Calculated properties

With r2SCAN+rVV10, we obtain for polar orthorhombic (Pca21) Hf0.5Zr0.5O2 with La on 6.25% of the cation sites, Ce on 3.12% of the cation sites and compensating vacancies on 1.56% of the O sites (stress-free, one quasi-random Zr15Hf14La2CeO63 cell) (remark: not checked against measurements) a unit-cell parameter a of 5.284 Å, a b-axis length of 5.080 Å and a c-axis length of 5.131 Å. When TiN (rock salt (B1), Fm-3m) at ambient pressure is measured, a = 4.234 Å (powder, X-ray diffraction). Calculations on cubic titanium mononitride (TiN) (No. 225) (with an isotropic external pressure maintained at 4 GPa) with RPBE yield an a-axis lattice constant of 4.251 Å. In experiments on ScCuSi (P-62m), a = 6.426, c = 3.922 Å (Fe2P type, X-ray powder diffraction). With DFT-r2SCAN, we obtain for hexagonal ScCuSi (No. 189) an a-axis lattice constant of 6.379 Å and a unit cell dimension c of 3.935 Å. With DFT-r2SCAN, we obtain for wurtzite-type AlN with zinc substituted on 16.7% and silicon on 16.7% of the cation sites ((0001) film, -2% biaxial strain, one Al₃₂Zn₈Si₈N₄₈ SQS) (remark: not checked against measurements) a unit-cell parameter a of 3.040 Å and a c-axis length of 5.058 Å.